Simulation summary

Formula, Symmetry, Method, Remark, Magnetic moment [μB per atom]
tetragonal CoZnAs, "P4/nmm, #129", r2SCAN meta-GGA, the magnetic order is undecided, 0.00
tetragonal Li₃CrF₆, "P-4n2, #118", r²SCAN+U, the magnetic order is undecided, 0.30
orthorhombic ScNiGe₂, "Immm, #71", r2SCAN meta-GGA, -, 0.00
PaOs4B4, P42/n, GGA-PBEsol, -, 0.00
trigonal Mg₃Ge₂O₅(OH)₄, "P31m, #157", r²SCAN+rVV10, -, 0.00
hexagonal KBeSb, "P-6m2, #187", r2SCAN meta-GGA, -, 0.00
rhombohedral NiSn(OH)₆, "R3, #146", r²SCAN+U+rVV10, -, 0.00
tetragonal CsMn₂F₆, "P4₁2₁2, #92", r²SCAN+rVV10, -, 1.00